DFT results

AlGe7Hf4 in C2, #5, neutral hafnium-on-aluminum antisite defect, supercell size: 48 atoms, reference: pure elements by PET-MAD-S 1.6 (machine-learned potential) => defect formation energy 1.2 eV
LaSe2 in C2/m, #12, neutral copper interstitial, Se-rich environment, 24 atoms per supercell by PET-MAD-S 1.6 (machine-learned potential) => defect formation energy 1.1 eV
TiRu3Al2 in P4/mmm, neutral Ti-on-Al antisite, 24-atom cell, from the pure elements by DFT (PBEsol) => defect formation energy -0.5 eV
PbFCl-type OSZr, neutral vacancy on the oxygen sublattice, supercell size: 24 atoms, reference: pure elements by SevenNet-0 (machine-learned potential) => defect formation energy 4.7 eV
Fr2H4Pt in I4/mmm, #139, neutral vacancy on the hydrogen sublattice, supercell size: 28 atoms, reference: pure elements by r²SCAN+rVV10 => defect formation energy 1.5 eV
BaCaInZn in F-43m, #216, neutral hydrogen interstitial, supercell size: 32 atoms, reference: pure elements by PET-OMAD-S (machine-learned potential) (remark: doubtful) => defect formation energy -0.3 eV
O6PbSn2Sr in Imm2, #44, neutral vacancy on the oxygen sublattice (site 2 of 3), supercell size: 30 atoms, reference: pure elements by HSE06 hybrid DFT => defect formation energy 4.2 eV
BaMgPdZn in R3m, neutral Pd interstitial, 32-atom cell, from the pure elements by r²SCAN+SOC (remark: doubtful: it includes the strain energy of another functional's geometry) => defect formation energy -0.1 eV